DFT results

According to r2SCAN meta-GGA, Sc4MgCu in No. 123 has a real part of the dielectric function at 633 nm of -1.3 and an imaginary permittivity ε″ at 633 nm of 16. At the r2SCAN meta-GGA level, La3AgAl3Ge2 in No. 189 shows a reflectance dip wavelength of 610 nm and a reflectance at the dip of 55 %. At the HSE06 hybrid DFT level, Li2GaH5 in No. 141 shows a calculated Eg^dir of 4.79 eV and a calculated SOC-corrected band gap of 4.62 eV. According to r²SCAN+rVV10, C30H14F10 in No. 2 has an electron occupation of the 2p subshell per carbon atom of 2.6, a mean energy of the filled carbon 2p states measured from the valence band edge of -5.85 eV, an electron occupation of the 1s subshell per hydrogen atom of 0.7, a mean energy of the filled hydrogen 1s states measured from the valence band edge of -6.59 eV, an electron occupation of the 2p subshell per fluorine atom of 5.0 and a mean energy of the filled fluorine 2p states measured from the valence band edge of -7.39 eV. At the r²SCAN+U shifted to the HSE06 gap level, Li5V(PO4)2F2 in No. 14 shows a long-wavelength refractive index of 1.62, an ε∞ of 2.61, a 589 nm refractive index of 1.63, a long-wavelength birefringence of 0.022, an optical birefringence at 589 nm of 0.025 and a V-number of 59. According to r²SCAN+rVV10, Cu2Sn3Cl8 in No. 12 has an average Bader charge of Cu of 0.65 e, an average Bader charge of Sn of 1.33 e and an average Bader charge of Cl of -0.66 e. At the r²SCAN+rVV10 shifted to the HSE06 gap level, LiI·2H2O in P-1 shows a long-wavelength refractive index of 1.73, an ε∞ of 3.00, a 589 nm refractive index of 1.77, a long-wavelength birefringence of 0.041, an optical birefringence at 589 nm of 0.047 and a V-number of 31. At the r2SCAN meta-GGA level, La6FePd2 in No. 14 shows an electron occupation of the 4d subshell per palladium atom of 9.2 and a normalized first moment of the occupied Pd 4d projected density of states about EF of -3.46 eV. According to r²SCAN+U, Ga2TiF8 in No. 12 has a formation enthalpy of -3.02 eV per atom. At the r2SCAN meta-GGA level, CoSi4 in No. 139 shows an unscreened free-carrier plasma energy ħω_p of 5.36 eV, a smallest eigenvalue of the unscreened plasma frequency tensor of 3.56 eV, an energy of the lowest-lying plasmon of 19.99 eV, a solar absorptance of an opaque sample of 42 %, a visible light transmission (VLT) through a 10 nm film of 24 % and a hyperbolic bandwidth of 0.00 eV. At the r2SCAN meta-GGA level, Y3Pd8Ag in No. 160 shows a PDOS(EF) of yttrium 4d orbitals per eV per atom of Y of 0.43, a PDOS(EF) of palladium 4d orbitals per eV per atom of Pd of 0.41 and a PDOS(EF) of silver 4d orbitals per eV per atom of Ag of 0.020. At the r²SCAN+U shifted to the HSE06 gap level, Ag3UBr2F6 in No. 12 shows a long-wavelength refractive index of 1.79, an ε∞ of 3.22, a 589 nm refractive index of 1.84, a long-wavelength birefringence of 0.111, an optical birefringence at 589 nm of 0.124 and a V-number of 20.